DFT results

According to mTASK, nitrogen on the oxygen site (N_O) (1-fold site) in AgCrO3F [No. 12] (16.7% N) has a net spin moment of the cell of 1 μB and a largest spin moment on one atom of 0.578 μB. According to PBEsol, the (010) surface of ThTlTe2Br [P21/m] (6.7 Å film) has an ionization energy of 5.2 eV. At the PBEsol level, the (1 1 0) surface plane of Heusler DyPd2Sn (9.5 Å film) (remark: doubtful) shows a spin polarisation near the Fermi level of -75.79 %. According to PBEsol+D3(BJ), the (1 0 1) surface plane of BaCaAsF [No. 129] (8.4 Å film) (remark: doubtful: the cells may differ in a second way, such as a distortion that only some of them made, so their differences needn't come from the stated change) has an ionization energy of 3.4 eV.